Computed values

According to r2SCAN+rVV10, orthorhombic Ni₃GeS₅ in Pmn2₁ has a magnetic moment of 0.00 Bohr magnetons per atom.

According to r2SCAN, orthorhombic CrTiSi₂ in Pnma has a magnetic moment of 0.00 Bohr magnetons per atom.